At the DFT-r2SCAN level, WN, amorphous phase (no spin polarization, coordination shell cut off at Σr_cov + 0.45 Å) (remark: a learned potential made the glass) shows a mean number of W neighbours of N of 4.36, a mean number of N neighbours of W of 4.36 and a mean number of W neighbours of W of 9.13.